compound & case & method & net spin on the atom (in its Voronoi cell) [electrons] \\
\hline
Si & interstitial titanium, charge +2, spin 1, about C3v symmetry, nucleus: Si with 4 Si at 2.35 to 2.36 Å, 4.51 Å from the atom with the most spin, mean of 6 alike & DD-PBE0 on HSE06 geometries & 0.005 \\